When W₈Ti (space group I4/mmm) is calculated with r²SCAN, from the Fermi surface, the average unscreened plasma frequency is 5.76 eV. We ran r²SCAN, from the Fermi surface on MnCo4Ge6 (space group I-42m) and found that its average unscreened plasma frequency is 2.80 eV.